Computed values

| Formula | System | Theory | Remark | Result |
|---|---|---|---|---|
| C substituting for O, with F added, near the a-SiO2/a-InGaZnO4 interface | 1.7 Å into the amorphous InGaZnO4 from interface 1 | HISS | one site in one model; a metastable level in HSE06; the glass itself may hold the carrier; the passivant doesn't stay bonded at the defect; includes a wider rearrangement of the stack; the same calculation in HSE06 missed its lab check | transition level above valence band of amorphous InGaZnO4 (+1/0) 3.14 eV; transition level above valence band of amorphous InGaZnO4 (0/-1) 3.28 eV |
| a Ga vacancy with added 3 H near the interface of amorphous Al2O3 on amorphous InGaZnO4 | 2.2 Å into the amorphous InGaZnO4 from interface 1 | TASK | one site in one model; one charge is only metastable; the glass itself may hold the carrier; the passivant doesn't stay bonded at the defect; the defect moves or rebonds away from this site; includes a wider rearrangement of the stack; its depth differs with its charge; the same calculation in HSE06 missed its lab check | transition level above valence band of amorphous InGaZnO4 (+1/0) -0.44 eV |
| Ge substituting for Ga, with H added, near the a-HfO2/a-InGaZnO4 interface | 2.9 Å into the amorphous InGaZnO4 from interface 1 | TASK | one site in one model; one charge is only metastable; the glass itself may hold the carrier; includes a wider rearrangement of the stack; the same calculation in HSE06 missed its lab check | transition level above valence band of amorphous InGaZnO4 (+2/+1) 2.73 eV |